DFT results

| formula | symmetry | system | theory | remark | result |
|---|---|---|---|---|---|
| AlAgRhTi | I-4m2 | on the lattice of TiCoAgAl | r²SCAN+rVV10 | - | computed band gap Eg 0.00 eV |
| AlW5 | C2/m | - | r2SCAN meta-GGA | - | Debye temperature ΘD from the average sound velocity 370.8 K |
| bcc niobium | - | +5.4% shear strain between [110] and [001] | DFT (PBEsol) | - | density of electronic states g(E) within roughly 0.2 eV on either side of the Fermi level 1.501 states/eV per atom; average band velocity magnitude at EF 5.623 10⁵ m/s |
| PbCuAu2Te4 | I-42m | - | optB88-vdW | doubtful: it includes the strain energy of another functional's geometry | E_form -0.04 eV atom⁻¹ |
| K2SI3Br3 | Fmm2 | - | mTASK | - | median energy of optical excitations 3.205 eV |
| calcium metaniobate | C2/m | - | HSE06 hybrid DFT | - | computed minimum direct energy gap 5.274 eV |
| germanium dibromide | P6_3mc | - | rev-vdW-DF2 | - | computed minimum direct energy gap 2.103 eV |
| Rh5CrV2 | Cm | - | r2SCAN meta-GGA | doubtful | cell volume per atom 13.5 Å³ per atom |